Simulation summary

Compound; Symmetry; System; Method; Remark; Result
surface reaction SiCl3CH2CHCH2_ads → CH2CHCH2_ads + SiCl3_ads at the Co/Si-terminated (110) surface of CoSi2; -; -; harmonic transition-state theory on rev-vdW-DF2; "this method missed its lab check on barriers; only an estimate, as no saddle converged"; "log10 k_fwd (s⁻¹) at 200 °C 1.7; log10 k_fwd (s⁻¹) at 300 °C 3.6; log10 k_fwd (s⁻¹) at 400 °C 5.0; 300 °C reverse rate constant per site at unit coverages, log10(k/s⁻¹) -0.4; base-10 logarithm of the reactive sticking coefficient at 300 °C -4.0"
non-crystalline In–Ga–Zn oxide with [In]:[Ga]:[Zn] = 2:1:2; -; "metal with a share of the trapped electrons at an O vacancy holding one H (charge -1; with two electrons trapped on metals)"; HSE06 ΔSCF on r2SCAN geometries; "not checked against measurements; a learned potential made the glass; most sites may ionize in a larger cell; some sites aren't minima in HSE06; some sites include a lasting rearrangement of the glass; most sites are probably less stable than at charge +1"; Ga 2p binding energy shift scatter (1σ, 5 sites where the selected atom is Ga) 0.12 eV
surface reaction Co(CH2CHCH2)(CO)_ads → Co(CO)_ads + CH2CHCH2_ads at the Co/Si-terminated (100) surface of CoSi; -; -; harmonic transition-state theory on rev-vdW-DF2; "this method missed its lab check on barriers; the saddle has no imaginary mode on a rigid slab"; "log10 k_fwd (s⁻¹) at 200 °C 2.4; log10 k_fwd (s⁻¹) at 300 °C 4.4; log10 k_fwd (s⁻¹) at 400 °C 5.8; 300 °C reverse rate constant per site at unit coverages, log10(k/s⁻¹) 7.3"
rutile TiO2 with 1 Ti replaced by Te in a supercell of 8 formula units; -; stress-free, space group Cm; r2SCAN+rVV10; not checked against measurements; "mean titanium–ligand distance 1.957 Å; shortest Ti–ligand distance 1.871 Å; effective coordination number (ECN) of titanium 5.8; largest titanium shift from the ideal position 0.15 Å; mean tellurium–ligand distance 2.080 Å; shortest Te–ligand distance 1.933 Å"
Al3Ir; P63/mmc; Ir_Al defect, 2b sublattice of Al; RPBE + defect scattering theory; "not checked against measurements; the lattice has imaginary phonons in one or more functionals"; direction-averaged residual resistivity per atomic percent in the dilute limit 96.2 μΩ cm per at.%
solid Sn(C5H10NS2)2(tBu)2 (C5H10NS2 has SMILES CC(C)N(C)C(=S)[S-]); -; molecular crystal, SG P2/c, 2 f.u./primitive cell; PBE0-D4//rev-vdW-DF2; the same calculation in rev-vdW-DF2 missed its lab check on differences between like compounds; "electronic sublimation energy (no vibrational corrections) 142.7 kJ/mol; sublimation enthalpy at 298 K, estimated as the static lattice energy magnitude minus 2RT 137.7 kJ/mol; static sublimation energy (D4 dispersion term only) 163.0 kJ/mol"
non-crystalline In–Ga–Zn oxide with [In]:[Ga]:[Zn] = 5:1:3; -; O atom (neighbours Zn at 1.99 Å (which has 4 O), In at 2.13 Å (6 O), In at 2.21 Å (5 O), In at 2.31 Å (6 O)), pristine structure from quench run 2, 1 eV line broadening, absolute energy scale set by the measured peak of ZnO; r2SCAN with a full core hole; "not checked against measurements; a learned potential made the glass"; "O K-edge absorption cross section at the 1st of 2 peaks 1.05 Mb; maximum cross-section σ_max of O K-edge absorption peak 2 of 2 0.86 Mb"
electron-induced heterolysis ZrCl(OH) → ZrCl⁺ + OH⁻ in the gas phase; -; -; r2SCAN-D4//ωB97X-D3(BJ); "not checked against measurements; a ground state's spin is unsure"; thermodynamic threshold (T = 0 K) 10.57 eV
the aqueous reaction HF + Si(OH)2(OSiH3)(CH2NH2) → SiF(OH)2(CH2NH2) + SiH3(OH); -; undissociated molecules at 1 mol/L in pure water, no explicit solvent; ωB97M-V/C-PCM//B3LYP-D4; checked against only a few measurements; ΔrG(25 °C) -37.8 kJ/mol
C; Fd-3m; Br on C's site, charge +1, no free-carrier scattering, 1e20 defects/cm³; PBEsol (partly with r2SCAN force constants) + T-matrix and Boltzmann transport; "the same calculation in r2SCAN missed its lab check on dopants that give free carriers; from a small supercell, whose images affect the defect strongly; the force constants are rough"; "average defect scattering rate of 4 THz phonons from the force-constant difference alone 1.6 ns⁻¹; average defect scattering rate of 6 THz phonons from the force-constant difference alone 11 ns⁻¹; average defect scattering rate of 8 THz phonons from the force-constant difference alone 54 ns⁻¹; average defect scattering rate of 12 THz phonons from the force-constant difference alone 240 ns⁻¹; average defect scattering rate of 16 THz phonons from the force-constant difference alone 150 ns⁻¹; average defect scattering rate of 24 THz phonons from the force-constant difference alone 98 ns⁻¹"
non-crystalline In–Ga–Zn oxide with [In]:[Ga]:[Zn] = 2:1:1; -; "O atom (bonded to 4 In; 2.72 Å from the defect) at interstitial H (charge -1; as H on metal; nearest metals Zn at 1.6 Å, In at 2.0 Å, In at 2.4 Å, Zn at 2.8 Å and Ga at 3.7 Å)"; r²SCAN; "not checked against measurements; a learned potential made the glass; usually not the lowest form at this charge; includes a lasting rearrangement of the glass; without the cell's charged background, about 0.2 eV higher per unit of positive charge; with the core hole its sign may differ"; "initial-state contribution to the O 1s binding energy shift from the average over O atoms in the defect-free film 0.32 eV; defect-induced initial-state shift in the O 1s binding energy of the same atom 0.18 eV"
Pca2₁ Hf0.5Zr0.5O2 with 6.25% Ti on the cation sites; -; in-plane lattice fixed to the polar phase's (111) plane at -3% biaxial strain, most stable orientation of this phase, one Hf15Zr15Ti2O64 special quasirandom structure; HSE06 on r2SCAN+rVV10 geometries; not checked against measurements; ΔE relative to the polar Pca2_1 film -1.0 meV per formula unit